InAl3As4 (P-43m), interstitial Zn, an ordered alloy; r²SCAN with HSE06 band edges (remark: a lower state may be missing); zero-phonon energy for hole capture at a centre of charge 0: 1.19 eV; Franck–Condon relaxation energy on hole trapping by the 0 charge state: 0.20 eV; 300 K emission peak width (FWHM) for capture of a VBM hole by the 0 charge state: 0.25 eV
ordered Ga₀.₁₂₅Al₀.₈₇₅N (No. 8), substitutional gold on the gallium site (Au(Ga)), chemically ordered alloy; r²SCAN with HSE06 band edges; zero-phonon energy for hole capture at a centre of charge -2: 2.83 eV; Franck–Condon relaxation energy on hole trapping by the -2 charge state: 0.51 eV; average phonon energy ⟨ħω⟩ for hole trapping at a defect of charge -2: 72 meV; lower bound on the Huang–Rhys factor S for hole capture in charge state -2: 7.1; classical hole capture barrier (q = -2): 2.62 eV; 300 K emission peak width (FWHM) for capture of a VBM hole by the -2 charge state: 0.48 eV
ordered Mg₀.₂₅Zn₀.₇₅Se (No. 215), substitutional niobium on the magnesium site (Nb(Mg)), chemically ordered alloy; HSE06; ZPL energy for electron capture by the +2 charge state: 2.01 eV; relaxation energy for electron capture in charge state +2: 0.33 eV; average phonon energy for electron capture in charge state +2: 24 meV; Huang–Rhys factor S (lower bound, electron capture, q = +2): 13.5; classical barrier for nonradiative electron capture in the +2 charge state: 2.17 eV; luminescence band maximum for radiative capture of an electron by the defect with charge +2: 1.68 eV